wurtzite aluminum nitride [P6_3mc, No. 186], cadmium at the aluminum position, charge +1, spin 1, about C1 symmetry, nucleus: Al with 4 N at 1.88 to 1.90 Å, 1.9 Å from the atom with the most spin, mean of 2 alike by PBEsol on HSE06 geometries (remark: the isotropic part lacks core polarization) → ²⁷Al isotropic hyperfine coupling constant -6.58 MHz, ²⁷Al anisotropic hyperfine constant b (A∥ = a + 2b) 0.41 MHz
α-alumina, complex formed by germanium at the aluminum position and zinc at the aluminum position, charge -1, spin 1/2, about C3 symmetry, nucleus: Al with 6 O at 1.83 to 1.99 Å, 2.82 Å from the atom with the most spin, mean of 3 alike by PBEsol on HSE06 geometries (remark: this charge is never the stable one; the isotropic part lacks core polarization) → ²⁷Al isotropic hyperfine coupling constant -3.30 MHz, ²⁷Al anisotropic hyperfine constant b (A∥ = a + 2b) 0.45 MHz